1. Cl adatom on hcp Ru(0001), one per simulation cell, 101 Å² surface supercell: LAK + Boltzmann transport (remark: the same calculation in r2SCAN missed its lab check) diffuseness 1 - p of electron scattering (share of drift momentum lost, 0 if specular) 0.159, added resistivity times thickness per surface of a thick film 1.14 μΩ cm nm, diffuse-scattering cross-section per defect 12.5 Å², rise in resistivity times thickness over the clean surface's, scaled to one defect per nm² 0.90 μΩ cm nm
2. fcc-Ir(111) + 1 N adatom/cell, 102 Å² surface supercell: r2SCAN + Boltzmann transport (remark: this method missed its lab check) diffuseness 1 - p of electron scattering (share of drift momentum lost, 0 if specular) 0.702, added resistivity times thickness per surface of a thick film 4.12 μΩ cm nm, diffuse-scattering cross-section per defect 20.1 Å², rise in resistivity times thickness over the clean surface's, scaled to one defect per nm² 1.18 μΩ cm nm
3. bcc W(100) roughened by a compact island of about half a monolayer of its own atoms, 161 Å² surface supercell: LAK + Boltzmann transport (remark: the same calculation in r2SCAN missed its lab check; the bare face reconstructs in this cell) diffuseness 1 - p of electron scattering (share of drift momentum lost, 0 if specular) 0.854, added resistivity times thickness per surface of a thick film 19.57 μΩ cm nm
4. fcc-Rh(100) + 1 Al adatom/cell, 116 Å² surface supercell: PBEsol + Boltzmann transport (remark: the same calculation in r2SCAN missed its lab check) diffuseness 1 - p of electron scattering (share of drift momentum lost, 0 if specular) 0.463, added resistivity times thickness per surface of a thick film 3.10 μΩ cm nm, diffuse-scattering cross-section per defect 9.5 Å², rise in resistivity times thickness over the clean surface's, scaled to one defect per nm² 0.64 μΩ cm nm
5. single Ti atom adsorbed on the bcc Mo(100) surface in each periodic cell, 159 Å² surface supercell: r2SCAN + Boltzmann transport (remark: this method missed its lab check; the bare face reconstructs in this cell) diffuseness 1 - p of electron scattering (share of drift momentum lost, 0 if specular) 0.712, added resistivity times thickness per surface of a thick film 9.11 μΩ cm nm, diffuse-scattering cross-section per defect 12.4 Å², rise in resistivity times thickness over the clean surface's, scaled to one defect per nm² 1.59 μΩ cm nm
6. NiAl(110) in the CsCl structure with 7.5 × 10^14 C atoms/cm², deposited at random and then annealed, averaged over 2 configurations, surface cell area 93 Å²: PBEsol + Boltzmann transport (remark: the same calculation in r2SCAN missed its lab check on pure metals) diffuseness 1 - p of electron scattering (share of drift momentum lost, 0 if specular) 1.060, added resistivity times thickness per surface of a thick film (averaged over current directions) 14.59 μΩ cm nm, added resistivity times thickness per surface of a thick film (current along [001]) 10.01 μΩ cm nm, added resistivity times thickness per surface of a thick film (current along [1-10]) 19.21 μΩ cm nm